{"compound": "Br6 Mo1 Rb2 Tl1", "space_group": "Pmmn, orthorhombic", "method": "r²SCAN+U+rVV10", "V/N [A^3/atom]": 37}
{"compound": "Ir2 Mn1 Ru1", "space_group": "I4/mmm, tetragonal", "method": "r²SCAN", "V/N [A^3/atom]": 14}
{"compound": "Sn8 Sr1", "space_group": "I4/mmm, tetragonal", "method": "r²SCAN", "V/N [A^3/atom]": 29}
{"compound": "Ba2 Si5 Sr2 Zn3", "space_group": "P-6m2, hexagonal", "method": "r²SCAN", "V/N [A^3/atom]": 25}
{"compound": "Br4 Rb2 V1", "space_group": "I4/mmm, tetragonal", "method": "r²SCAN+U+rVV10", "V/N [A^3/atom]": 33}
{"compound": "Cu2 Fe3 O24 P6 Sb1", "space_group": "P1, triclinic", "method": "r²SCAN+U", "V/N [A^3/atom]": 12}
{"compound": "I6 Na2 U1", "space_group": "R-3, rhombohedral", "method": "r²SCAN+rVV10", "V/N [A^3/atom]": 40}
{"compound": "N3 V4", "space_group": "I4/mmm, tetragonal", "method": "r²SCAN", "V/N [A^3/atom]": 9}